First-principles data

We ran r2SCAN+rVV10 on Cl4 Li1 Zr1 in P2/m, #10 and found that its local magnetic moment on Zr is 0.09 Bohr magnetons.
We ran r2SCAN meta-GGA on Mg3 Ni1 in Pnma, #62 and found that its plasma energy is 4.73 eV, its √⟨v_F²⟩ is 5.79 ×10⁵ m/s, its ρ$_0$ × λ is 13.7 ×10⁻¹⁶ Ω m², its lowest Drude plasma frequency is 4.09 eV, its highest plasma frequency ω$_p$ in any direction is 5.07 eV and its electrical resistivity times electron mean free path (ρ·λ) for transport along the best axis is 11.9 ×10⁻¹⁶ Ω m².